First-principles data

[r2SCAN on HSE06 geometries] alpha-quartz GeO2 (space group P3121), Hf on Ge's site next to Si on Ge's site, charge +1, spin 1/2, about C1 symmetry, nucleus: Ge with 4 O at 1.73 to 1.76 Å, 3.48 Å from the atom with the most spin (remark: HSE06, which gave the structure, may spread the hole too far): ⁷³Ge quadrupolar coupling constant = -24.7 MHz, net unpaired spin inside the atomic Voronoi polyhedron = -0.002 electrons
[r2SCAN on HSE06 geometries] wurtzite AlN (space group P63mc), C on N's site next to Ge on Al's site, charge +1, spin 1/2, about Cs symmetry, nucleus: Ge with 3 N at 1.88 to 1.89 Å and 1 C at 1.89 Å, part of the defect, 1.89 Å from the atom with the most spin: ⁷³Ge quadrupolar coupling constant = 38.9 MHz, net unpaired spin inside the atomic Voronoi polyhedron = -0.003 electrons